Computed values

Formula  Symmetry  System  Theory  Result  measured
SiWO5  I4mm  at 3 GPa  DFT (PBE)  lattice constant a 4.937 Å; lattice constant c 8.498 Å; density 4.681 g/cm³; mean distance to the nearest neighbour 1.716 Å; shortest distance from Si to its first shell of neighbours 1.686 Å; longest distance from Si to its first shell of neighbours 1.710 Å  -
B4N3As  #187  -  PBE+D3(BJ)  volume 11 Å³/atom  -
B2AsSb  #160  lattice parameters set to B2PSb values  DFT (r2SCAN)  mean electron mass 0.29 m_e  -
MgZnO2  P3m1  -  PBE0@PBE  calculated band gap 3.9 eV  Mg0.5Zn0.5O (alloy): band gap 4.5 eV (film)